| Compound | Case | Method | Remark | Al Bader charge (ground state) [e] | Bader charge on core-ionised Al, counting the hole's positive charge [e] |
|---|---|---|---|---|---|
| bare α-Al2O3(0001) | surface Al atom (bonded to 3 O, and to O of the adsorbate; 0.3 Å above the adsorbate-free surface's top heavy atom) beside intact adsorbed MoOCl4, coverage 0.73 per nm² | r2SCAN on r2SCAN+rVV10 geometries | partly dissociated, with a bond stretched by over 18%; a bond of the surface opens | 2.48 | 2.97 |